According to HSE06 + SOC, p-type conduction in chalcopyrite silver aluminum sulfide has a thermoelectric power at 600 K and a carrier density of 1e+18 cm⁻³ of 799 uV/K, a thermoelectric power at 600 K and a carrier density of 1e+19 cm⁻³ of 601 uV/K, a thermoelectric power at 600 K and a carrier density of 1e+20 cm⁻³ of 402 uV/K and a thermoelectric power at 600 K and a carrier density of 1e+21 cm⁻³ of 203 uV/K.
According to HSE06 + SOC, IrSbSe₄ (C2/m, no. 12) has a ratio of electrical conductivity to relaxation time at 600 K without doping of 0.00098 ×10¹⁸ per Ω m s and a ratio of electrical conductivity to relaxation time at 900 K without doping of 0.040 ×10¹⁸ per Ω m s.